Formula	Method	Shortest bond from adsorbate Ir to surface Ir [Å]	Shortest bond from adsorbate C to surface Ir [Å]	Longest Ir-C bond length within the adsorbate [Å]	Longest C-C bond length within the adsorbate [Å]
Ir(C2H4)2 adsorbate on Ir(111)	rev-vdW-DF2	2.47	2.17	2.17	1.49